trigonal RaRbF6 (#147) | HISS (remark: doubtful: it includes the strain energy of another functional's geometry) | energy relative to the Pm-3 ordering: -221.7 meV per atom
trigonal ordered Cr3Sn0.5Si0.5 (#147) | TPSS (remark: doubtful: it includes the strain energy of another functional's geometry) | energy relative to the Pm-3 ordering: -14.18 meV per atom